rhombohedral tungsten trichloride (WCl₃) (R3̄c, No. 167); r2SCAN+U+rVV10; maximum on-site magnetic moment 1.86 μ_B; μ_0M_s 0.00 T; ferromagnetic stabilization energy relative to the lowest competing magnetic order -8.8 meV per magnetic atom